At the HLE17 level, GeSi3C3Sn (Pmm2) shows a DOS within ~0.2 eV of E_F of 0.179 states/eV per atom.